Computed values

| Crystal | Space group | System | Theory | Remark | Result |
|---|---|---|---|---|---|
| zinc tetracyanoborate | P-3m1, trigonal | - | PBEsol+D3(BJ) | doubtful: it includes the strain energy of another functional's geometry | ΔEf 0.3 eV atom⁻¹ |
| BeCd3Mg2Te6 | P3m1, trigonal | - | HSE06 | - | computed band gap Eg 2.0 eV |
| CmO2 | Fm-3m, cubic | (111) plane strained biaxially by -1% | PBEsol+U | - | largest atomic spin magnetic moment 6.442 μ_B |
| ordered Ge0.75Si0.25 | P2_1/m, monoclinic | (001) plane strained biaxially by -2% | PBEsol | - | strain energy per atom 9.937 meV per atom; average in-plane stress (tensile positive) -3.721 GPa |
| CrFe3S4 | P-43m, cubic | - | r2SCAN | doubtful | computed band gap Eg 0.0 eV |
| LaLuNi4Ga2 | P-6m2 | - | HSE06 | - | volume 17 A^3/atom |
| CaCuFeGe2 | I-4m2, tetragonal | ε_biax = +2.4% in the (001) plane, all other strains zero | optB88-vdW | not the ground state | electronic density of states near the Fermi level (within about 0.2 eV) 0.692 states/eV per atom; spin polarization around the Fermi energy -30.09 %; largest atomic spin magnetic moment 2.051 μ_B |
| Ba5In | P4/mmm, tetragonal | uniaxial [100] strain of -1% | r2SCAN | - | c 18.23 Å; density 3.911 g cm⁻³; mean distance to the closest neighbouring atom 3.970 Å; shortest In–neighbor distance in the first coordination shell 3.640 Å; d_max from In to its first coordination shell 3.640 Å; mean lateral strain ε_lat 0.245 % |
| AlMoNb2 | Fm-3m, cubic | - | PBEsol | - | electronic density of states near the Fermi level (within about 0.2 eV) 1.070 states/eV per atom; average Fermi velocity 3.085 10⁵ m/s; C11 181.5 GPa; C12 195.9 GPa; C44 69.46 GPa |
| Lu2NiZnO6 | C2/m | - | vdW-DF-cx | - | ΔEf -2.5 eV atom⁻¹ |
| ordered InP0.4As0.4Sb0.2 | C2, monoclinic | - | PBEsol+D3(BJ) | - | volume 27 A^3/atom |
| Ca4FeNi2C5 | C2/m | -3% biaxial strain in the (001) plane | PBEsol | not the ground state | computed band gap Eg 0.0 eV |